compound, case, functional, remark, s-projected atomic spin population (PAW sphere) [electrons], on-site p spin magnetisation within the PAW radius [electrons]
low-density non-crystalline InGaZnO4 (mass density 5.24 g/cm³), "O atom (neighbours Ga at 1.83 Å (which has 4 O), Ga at 1.88 Å (3 O), In at 2.09 Å (5 O); 3.16 Å from the defect) at an O vacancy (charge +1; the missing O was bonded to 2 Ga and 2 Zn; nearest metals Ga at 1.7 Å, Zn at 2.1 Å, Zn at 2.3 Å, Ga at 2.6 Å and Zn at 3.5 Å)", HSE06 on r2SCAN geometries, a learned potential made the glass; the structure isn't a minimum in HSE06; this form is never the stable one in HSE06, 0.004, 0.039